Computed values

LDA gives a Mg2SnSiN4(100) slab (I-4) (11.8 Å slab) a calculated smallest direct gap of 0.234 eV.